DFT results

At the DFT-PBE level, NbW2MoSe8 (space group P-6m2) shows a DOS within ~0.4 eV of EF of 0.217 states/eV per atom. At the DFT-r2SCAN level, WTiSSe3 (space group P3m1, #156) (remark: doubtful: it includes the strain energy of another functional's geometry) shows a formation energy of -0.93 eV/atom. At the r2SCANh level, a 2D sheet of Zr2Se3S3 (remark: doubtful) shows a valence band maximum below the vacuum level of 6.42 eV. At the DFT-PBEsol level, Cu2CdTiS4 (space group I-42m, #121) (-2.25% (110) biaxial strain) shows an atomic volume of 19.1 Å^3/atom.